## the gas-phase reaction [Li(NEtMe)]2 → 2 Li(NEtMe)
a collision-limit estimate on ωB97M-V//PBE0-D3(BJ) results
remark: not checked against measurements
log10 of an upper bound on the high-pressure rate constant in s⁻¹ (200 °C): -5.3
log10 of an upper bound on the high-pressure rate constant in s⁻¹ (300 °C): -1.0
log10 of an upper bound on the high-pressure rate constant in s⁻¹ (400 °C): 2.0